First-principles data

Compound	Space group	Theory	Bulk modulus [GPa]
ordered Mo3Sn0.5Ge0.5	#200	r2SCAN	239
ordered CdBeS0.5Se1.5	#38	PET-MAD-S 1.6 (machine-learned potential)	64